DFT results

| Formula | Case | Functional | Remark | Result |
|---|---|---|---|---|
| hydroxylated (101) face of α-cristobalite SiO2 with 4.9 OH nm⁻² present as single silanols | band of the torsion of OH bonded to Si (mixed with the bend of OH bonded to Hf; one mode per cell) at the reacting site after the step O-Hf(C5H5)(NMe2)(OH)* + H2O → O-Hf(C5H5)(OH)2* + HNMe2 (earlier: HfCp(NMe2)3 binds at O-H and loses NMe2 as HNMe2, then H2O replaces the grafted group's NMe2 with OH, releasing HNMe2), cell area 1.6 nm² | r²SCAN+rVV10 | the product may have lower forms | share of the named motion in the band 52 % |
| hydroxylated m-HfO2(-111) with 2.3 terminal and 2.3 bridging OH groups per nm² | band of the bend of OH bonded to two Hf (the lower in wavenumber of 2 such; one mode per cell) at the reacting site before the step O-H* + AlEt3 → O-AlEt2* + C2H6, cell area 1.3 nm² | PBEsol | such values missed their lab check in r2SCAN+rVV10 | harmonic wavenumber 1021 cm-1 |